1. hydroxylated wurtzite ZnO(10-10), with 3.0 terminal OH, 3.0 bridging OH and 3.0 H2O per nm², surface Zn atom (bonded to 4 O; 1.6 Å below the surface's top heavy atom; one of 8 alike): r2SCAN+rVV10 shortest Zn–O bond length 1.91 Å, longest Zn–O bond length 2.02 Å
2. bare a-InGaZnO₄, surface Zn atom (bonded to 3 O; 3.0 Å below the surface's top heavy atom): r2SCAN+rVV10 (remark: one small patch, and a learned potential made the glass) shortest Zn–O bond length 1.89 Å, longest Zn–O bond length 1.96 Å